decomposition of adsorbed MoO2(NH2) to adsorbed MoO2 and NH2 over the Mo/N-terminated (001) surface of β-Mo2N | rev-vdW-DF2 | Mo–N distance in the transition state, breaking bond 3.06 Å | magnitude of the imaginary vibrational wavenumber at the saddle point, slab kept rigid 145 cm-1 | Bader charge on the adsorbate in the transition state (net) -1.34 e | zero-point energy correction to the forward activation energy -0.05 eV